Simulation summary

When FrRuF6(11-20) in R-3m (12.2 Å slab) is calculated with r²SCAN+D3(BJ), the largest local spin magnetic moment μ_spin is 1.838 Bohr magnetons.
When a 2D slab of CdI2-type cobaltous bromide (1-layer) is calculated with r²SCAN+rVV10, the largest local spin magnetic moment μ_spin is 2.607 Bohr magnetons.
When a Fe substitutional on W (next to 3 Se and 3 Te) in TaW3Se6Te2 in P-6m2 (1 of 9 replaced) is calculated with DFT-r2SCAN, the largest local spin magnetic moment μ_spin is 2.814 Bohr magnetons.
When KRuTeO6(11-20) in P312 (5.2 Å slab) is calculated with DFT-HSE06 (remark: not the ground state), the largest local spin magnetic moment μ_spin is 0.441 Bohr magnetons.
When a sheet of HfCrS2Te2 in P2/m (1 layer) is calculated with DFT-HSE06, the largest local spin magnetic moment μ_spin is 3.050 Bohr magnetons.
When Sr3MnN3 in Cmcm is calculated with DFT-r2SCAN, the largest local spin magnetic moment μ_spin is 1.672 Bohr magnetons.
When Li2CoGeS4 in Pc is calculated with DFT (LDA), the largest local spin magnetic moment μ_spin is 2.227 Bohr magnetons.
When Sr2PrSbO6 in P21/c is calculated with DFT-r2SCAN, the largest local spin magnetic moment μ_spin is 1.840 Bohr magnetons.
When NaAl23N24 in R3 is calculated with SOGGA, the largest local spin magnetic moment μ_spin is 0.326 Bohr magnetons.
When cobaltous oxide(11-20) in P63mc (8.6 Å slab) is calculated with DFT-r2SCAN (remark: not the ground state), the largest local spin magnetic moment μ_spin is 2.624 Bohr magnetons.
We ran DFT-PBEsol on Sr2CuP2O8 in C2/m (remark: not the ground state) and found that its largest local spin magnetic moment μ_spin is 0.624 Bohr magnetons.
When FeCoNi3(100) in I4mm (3.7 Å slab) is calculated with DFT-HSE06, the largest local spin magnetic moment μ_spin is 3.323 Bohr magnetons.
We ran DFT-HSE06 on the (100) surface of YbFe2Ge2 in I4/mmm (7.7 Å film) (remark: doubtful: the result may owe much to the strain of another method's geometry) and found that its largest local spin magnetic moment μ_spin is 2.662 Bohr magnetons.
We ran r²SCAN+rVV10 on a Li substitutional on Pb in PbTi3O7 in P21/m (1 of 4 replaced) and found that its largest local spin magnetic moment μ_spin is 0.197 Bohr magnetons.
When Ca3MnN3 in Cmcm is calculated with DFT-PBEsol, the largest local spin magnetic moment μ_spin is 1.363 Bohr magnetons.
We ran DFT-HSE06 on the (11-20) surface of RbCoBiCl6 in P312 (10.0 Å film) and found that its largest local spin magnetic moment μ_spin is 2.718 Bohr magnetons.